Simulation summary

Crystal; Space group; Case; Method; Remark; Conduction-band discontinuity ΔEC with respect to InP (one-shot GW) [eV]; Hole barrier height Φh from InP (G0W0) [eV]; G0W0 barrier min(Φe, Φh) for injection from InP [eV]
cubic BaSnO3(100); Pm-3m, #221; against: InP; band alignment in G0W0 (on r²SCAN's bands); from the mean of two faces 2.0 eV apart; 1.34; 0.25; 0.25